Simulation summary

free sheet of graphene, recoil ejection of C from the surface, kick along the outward normal to the C atom, which has 3 C-C bonds to the surface and is outermost, 3.91 nm² cell at 0 K, one trajectory after a recoil of 21.82 eV
functional: r²SCAN molecular dynamics
force on C at 2.92 fs (positive back toward the surface): 7.88 eV/Å
force on C at 6.14 fs (positive back toward the surface): 10.56 eV/Å
force on C at 9.32 fs (positive back toward the surface): 9.16 eV/Å
force on C at 14.07 fs (positive back toward the surface): 6.81 eV/Å
force on C at 20.46 fs (positive back toward the surface): 2.97 eV/Å
force on C at 27.24 fs (positive back toward the surface): 1.55 eV/Å